First-principles data

Calculations on the fourth transition state in the aqueous cleavage of the Si-O bond of SiF3-OSi(OSiH3)3 (a cluster model of SiO2) by HF (3 further explicit waters, etchant at 1 mol/L, associative path; at this point: Si-O breaks and H transfer) with ωB97M-V/SMD//B3LYP-D4 yield a Si(central)–O(leaving) Wiberg index of 0.04, a charge of the central Si in Knizia's intrinsic atomic orbital scheme of 2.07 e and an IAO partial charge of the leaving oxygen atom of -0.90 e.

Calculations on (cyclopentadienyl)tris(dimethylamido)hafnium adsorbed on a full inhibitor layer of butylphosphonic acid (bound by BuPO3H2 → PC4H10O3* + ½ H2; 5.4 per nm²), less one molecule per cell, on bare Cu(111) (1.48 nm² cell) with transition-state theory on optB88-vdW//r2SCAN+rVV10 (remark: not checked against measurements; the reference layer relaxed to a lower form; with estimated vibrations) yield a log10 of the molecular desorption rate constant in s⁻¹ at 150 °C of 11.5 and a log10 of the molecular desorption rate constant in s⁻¹ at 250 °C of 12.9.

Calculations on the V_Al–C complex in CoAl [Pm-3m] (C next to 4 Co and 1 Al) with DFT (r2SCAN) (remark: not checked against measurements; run without spin, though r2SCAN would give the crystal moments) yield a binding energy Eb between the vacancy and the C interstitial (zero-point vibrations omitted, positive if binding is favourable) of 2.31 eV and an E_bind(C_i–vacancy) incl. ZPE (attraction positive) of 2.34 eV.

Calculations on randomly distributed Al vacancies in IrAl [Pm-3m] (11.8 per 100 lattice sites, or 24% of the Al sites) with DFT-PBEsol yield a N(EF) of 0.50 states/(eV atom).

Calculations on an H atom (neighbours Zn at 1.85 Å (which has 4 O); nearest O at 2.37 and 2.59 Å) with the most spin in its sphere at interstitial H (charge 0; as H on metal; nearest metals Zn at 1.9 Å, In at 2.7 Å, Ga at 2.9 Å, Ga at 3.2 Å and In at 3.2 Å) in amorphous InGaZnO4 with DFT (r2SCAN) (remark: a learned potential made the glass; the structure isn't a minimum in HSE06; this form is never the stable one in HSE06) yield a s-like net spin within the atom's PAW radius of 0.288 electrons.

With rev-vdW-DF2, we obtain for the band of the Ru-C stretch of CH bonded to two C and Ru (mixed with the skeletal bend at CH bonded to two C and Ru; the higher in wavenumber of 2 such; one mode per cell) at the reacting site after the step aniline → NHPh* + H* (aniline dissociates at a bond to H) on clean Ru(0001) (1.0 nm² cell) (remark: the product may have lower forms) a mean length of the bonds involved in the stretch of 2.159 Å.

Calculations on the reaction BCl3(g) + H* → BCl2* + HCl(g) (exchange with a surface group; the two bonds swap partners) at a surface Si atom at a step's edge on H-covered Si(001)-2×1 with unrebonded SB steps (4.73 nm² cell) with transition-state theory on HSE06-D3(BJ)//r2SCAN+rVV10 (remark: not checked against measurements) yield a log10 of the rate constant in s⁻¹ from the adsorbed state at 800 °C of 3.2 and a log10 of the rate constant in s⁻¹ from the adsorbed state at 1000 °C of 4.6.

With DFT (r2SCAN), we obtain for w-Ga0.75Sc0.25N:Gd with Gd at 8.33% of cation sites (stress-free, one quasi-random Ga32Sc12Gd4N48 cell) (remark: not checked against measurements) a clamped static relative permittivity perpendicular to the c axis of 11.10 and a clamped static relative permittivity along the c axis of 14.05.

With DFT (r2SCAN), we obtain for an excess B atom in non-crystalline Ti42C17N41 (relaxed from the largest voids, mean over sites) (remark: this method missed its lab check; a learned potential made the glass; single hops understate the barrier to diffusion) a migration barrier of the lowest-energy single hop, relative to its starting site of 1.23 eV and an insertion energy at the transition state of the easiest hop, with respect to bulk B of 1.12 eV.

With r2SCAN + Boltzmann transport with a constant mean free path, we obtain for YNiSi [Pnma] (r2SCAN structure, axes b < a < c) (remark: this method missed its lab check; so anisotropic that a polycrystal's value can lie far from the mean) an apparent carrier concentration from the magnitude of the mean Hall coefficient at 295 K of 2.96 ×10²² cm⁻³ and a Hall-effect mobility at 295 K per nm of carrier mean free path of 1.33 cm²/(V s).

With ωB97X-D3(BJ), we obtain for gaseous cyclo[OSiH2OSiH2OSiH2] a total dipole moment of 0.00 D.

Calculations on gas-phase negative ion formation via e⁻ + WH2Cl3 → WHCl3⁻ + H with CCSD(T)//ωB97X-D3(BJ) (remark: not checked against measurements; a structure keeps a stray imaginary mode) yield a thermodynamic energy threshold E_thr at 0 K of 0.30 eV.

With DFT (LDA), we obtain for polar orthorhombic (Pca21) HfO2 with Sr on 3.12% of the cation sites and compensating vacancies on 1.56% of the O sites (clamped to the polar phase's (111) plane at -2% biaxial strain, in its own lowest orientation, one quasi-random Hf31SrO63 cell) (remark: not checked against measurements) a shortest pseudocubic lattice parameter of 4.947 Å, a middle pseudocubic lattice parameter of 4.986 Å and a largest pseudocubic lattice parameter of 5.150 Å.

With ωB97M-V//ωB97X-D3(BJ), we obtain for gaseous TaBr4⁻ (anion of: tantalum tetrabromide) a multiplicity of the electronic ground state of 3.

Calculations on an O atom (bonded to 2 Ga and 2 Zn; 2.74 Å from the defect) at interstitial H (charge -1; as H on metal; nearest metals Zn at 1.7 Å, Zn at 1.8 Å, Ga at 2.5 Å, Zn at 3.1 Å and Ga at 3.3 Å) in amorphous Ga-Zn-O with Ga:Zn = 1:1 with DFT (r2SCAN) (remark: such values missed their lab check; a learned potential made the glass; usually not the lowest form at this charge; the sign means little, as η is near 1) yield a ¹⁷O QCC (C_Q) of 3.70 MHz and an asymmetry parameter η of the electric field gradient tensor of 0.91.

With r2SCAN+rVV10, we obtain for the etch step (*O)2SiF2 + HCl(g) → (*O)SiClF2 + *OH (HCl breaking the Si-O back bond; once the site has reacted with 1 HF) on amorphous SiO2 with 1.4 free OH per nm² (at the Si that starts bonded to F at 1.58, F at 1.58, O at 1.59 and O at 1.60 Å, whose 1.60 Å bond breaks, 1.45 nm² cell) (remark: one patch of a glass that a learned potential made; one site of one small amorphous model; the surface is metastable, as it has a lower form) a dipole change Δμ per cell along the outward surface normal (adsorbed-product state minus starting surface) of 0.10 e Å.

Calculations on Ru 5-atom cluster on the bare (001) face of tetragonal W2N (β-Mo2N-type) (lowest form found, unreacted with the surface) with DFT-PBEsol (remark: the same calculation in r2SCAN+rVV10 missed its lab check; a larger cell may hold a lower, longer shape; rests on an intact structure that is metastable against reacting with the surface; the surface is metastable, as it has a lower form) yield an energy per atom to break the cluster up completely into isolated adatoms on the surface of 0.31 eV, an energy required to detach a single atom from the cluster onto the bare surface as an isolated adatom of 0.71 eV, an E/atom above the bulk metal of 0.84 eV, a per-atom atomization energy of the supported cluster, to free atoms and the bare surface of 6.92 eV and a fragmentation energy into adsorbed clusters of 3 and 2 atoms of 1.52 eV.

With rev-vdW-DF2//r2SCAN+rVV10, we obtain for bis(cyclopentadienyl)ruthenium adsorbed on a full inhibitor layer of trimethoxy(propyl)silane (bound by Si(nPr)(OMe)3 → SiC5H13O2* + CH3O*; 1.7 per nm²) on clean TiN(100) (1.78 nm² cell) (remark: not checked against measurements) a molecular adsorption energy (negative if bound) of -0.37 eV.

With scalar-relativistic r2SCAN, we obtain for an isolated system of one neutral silicon atom and one neutral palladium atom (lowest electronic state found, positive if the Pd end is positive) a dipole moment function μ(R) at R = 0.2 Å of 0.17 D, a dipole moment function μ(R) at R = 0.25 Å of -0.90 D, a dipole moment function μ(R) at R = 0.3 Å of -1.84 D, a dipole moment function μ(R) at R = 0.35 Å of -1.40 D, a dipole moment function μ(R) at R = 0.4 Å of -1.85 D and a dipole moment function μ(R) at R = 0.45 Å of -0.04 D.

Calculations on the reaction cyclo[C(CH2CH3)(Si)CHCHCHCH]* → (EtCp)* + Si* on Ni-terminated δ-Ni2Si(100) (axes b < a < c) with harmonic transition-state theory on optB88-vdW//rev-vdW-DF2 (remark: the same calculation in rev-vdW-DF2 missed its lab check on barriers) yield a log10(k1/s⁻¹), forward step, T = 200 °C of 6.3, a log10(k1/s⁻¹), forward step, T = 300 °C of 7.6 and a log10(k1/s⁻¹), forward step, T = 400 °C of 8.5.

With rev-vdW-DF2, we obtain for the surface reaction BCl* + H* → HCl* + B* on the Ni(111) surface (remark: not checked against measurements) a surface reaction energy ΔE, each adsorbate in its own cell of 2.16 eV.

With HSE06 on r2SCAN geometries, we obtain for a Ga atom (bonded to 4 O at 1.81 to 1.89 Å) (the lower in coupling of 2 such) in amorphous 1:1:2 indium-gallium-zinc oxide (defect-free, quenched sample 1) (remark: such values missed their lab check; a learned potential made the glass) a C_Q(⁷¹Ga) of 14.5 MHz.

With r2SCAN-D4//ωB97X-D3(BJ), we obtain for the gas-phase dissociative ionization e⁻ + Fe(C2Me2)(CO)3 → Fe(CO)3 + MeC≡CMe⁺ + 2 e⁻ (C2Me2: 2-butyne) (remark: not checked against measurements; the double hybrid and the other functionals disagree) a thermodynamic energy threshold E_thr at 0 K of 11.09 eV.

Calculations on the (001) surface of tetragonal (P42/nmc) Hf0.5Zr0.5O2 (indexed on the primitive cell, with water at a chemical potential of -1.5 eV from a free molecule's energy at 0 K, lowest termination found) with r2SCAN+rVV10 (remark: not checked against measurements) yield a surface energy of 1.70 J/m² and a water coverage of 0 H2O per nm².